Calculated properties

We ran r2SCAN with spin-orbit coupling on KCuHfS3 (No. 63) and found that its r2SCAN+SOC band gap is 0.98 eV.
We ran r2SCAN with spin-orbit coupling on CsPtP (No. 14) and found that its r2SCAN+SOC band gap is 0.00 eV.